First-principles data

| Formula | Space group | Functional | Result |
|---|---|---|---|
| Mg3Ge2O5(OH)4 | P31m | r2SCAN+rVV10 | n-type DOS effective mass 0.51 m₀; conduction-band effective DOS at 300 K 9e+18 cm⁻³; spacing of the two lowest CBs 3.66 eV; m_h 4.5 m₀; hole density-of-states effective mass 9.9 m₀; VB effective density of states at 300 K 7.8e+20 cm⁻³ |
| SnIn3Se4 | I4/mmm, #139 | r2SCAN+rVV10 | B_0 59 GPa |
| TaSr5N5 | Pbcm, #57 | r²SCAN | pressure coefficient of the band gap dE_g/dP 10.8 meV/GPa; calculated dE_g/d ln V -0.86 eV; calculated direct band gap deformation potential ∂E_g,dir/∂ln V -0.96 eV; bulk modulus of elasticity 79.7 GPa |
| Ga5As3Se3 | Pmm2, #25 | r2SCAN+rVV10 | n-type DOS effective mass 0.12 m₀; conduction-band effective DOS at 300 K 1e+18 cm⁻³; spacing of the two lowest CBs 0.74 eV; m_h 0.86 m₀; hole density-of-states effective mass 2.0 m₀; VB effective density of states at 300 K 7e+19 cm⁻³ |